[rev-vdW-DF2] MnHgBr6 in No. 12: maximum site-projected spin moment = 2.929 μ_B
[MACE-MPA-0+D3(BJ) (machine-learned potential)] C8H26Al2N4 in No. 2, under 3 GPa: atomic volume = 8 A^3/atom
[SevenNet-l3i5 (machine-learned potential)] Y2Pt4PbGa in P312: G_VRH = 31.79 GPa, Young's modulus E in the Hill approximation = 86.99 GPa, max. Γ phonon freq. (computed cell) = 186.7 cm⁻¹, energy relative to the ordered P-3m1 structure = -8.715 meV atom⁻¹, Poisson's ratio (Voigt–Reuss–Hill average) = 0.368, longitudinal acoustic velocity (polycrystalline average) = 3.476 km/s
[rVV10] C12H10Cl2ZnN2O4 in No. 2, -3% uniaxial deformation along [100]: computed lowest direct bandgap = 2.387 eV
[DFT (r2SCAN)] NiPt2Co3Pd2 in No. 119, (100) in-plane biaxial strain of +1.5%: lattice parameter c = 14.80 Å, mass per unit volume = 13.09 g cm⁻³, average distance from each atom to its closest neighbor = 2.616 Å, minimum distance from Ni to its nearest neighbors = 2.615 Å, first-shell Ni bond distance (max.) = 2.684 Å, lattice strain Δd/d_0 of the (100) planes = -2.411 %
[hybrid DFT (HSE06)] ZnAuAgSiSe4 in No. 82: mass per unit volume = 6.132 g cm⁻³, average distance from each atom to its closest neighbor = 2.406 Å, lattice parameter along the a axis = 5.607 Å, lattice parameter c = 12.30 Å, avg. NN distance at the Se site (4 neighbors) = 2.515 Å
[DFT (r2SCAN)] SnCdPb2Te4 in No. 166: effective mass of electrons = 0.13 mₑ
[PBEsol+SOC] MoCs2F6 in No. 164: D(E) averaged from about 0.2 eV below to about 0.2 eV above E_F = 0.862 states/eV per atom, maximum site-projected spin moment = 1.662 μ_B, magnitude of the largest atomic orbital magnetic moment = 0.283 μ_B
[HSE06+D3(BJ)] C20H16Br4FeS8Se8 in No. 2, (010) in-plane biaxial strain of -0.8%: computed E_gap = 0.0 eV
[hybrid DFT (HSE06)] CuNi6Os in No. 123: atomic volume = 11 A^3/atom
[hybrid DFT (HSE06)] Ti6MoAl5 in Cmmm: D(E) averaged from about 0.4 eV below to about 0.4 eV above E_F = 0.585 states/eV per atom
[DFT-PBEsol] Ni7Ag2 in P-62m, on the lattice of Ni7Cu2: stiffness matrix element C13 = 203.2 GPa, stiffness matrix element C33 = 578.6 GPa, stiffness matrix element C44 = 22.58 GPa, maximum site-projected spin moment = 0.715 μ_B, Poisson's ratio (Voigt–Reuss–Hill average) = 0.428, longitudinal acoustic velocity (polycrystalline average) = 5.977 km/s